Simulation summary

At the DFT (PBEsol) level, an fcc Cu bicrystal with substitutional Mg at its Σ5 (310)[001] symmetric tilt boundary (Mg at one atom per 0.20 nm² of GB, loading along the GB normal at 0 K, no Poisson relaxation, 40-site bicrystal cell, narrowest dimension 3.6 Å, GB separation 12 Å, strain from clean bicrystal length L0, σ > 0 in tension) shows a tensile stress at 18% strain of 16.2 GPa, a tensile stress at 18.75% strain of 16.2 GPa and a tensile stress at 19.5% strain of 16.2 GPa.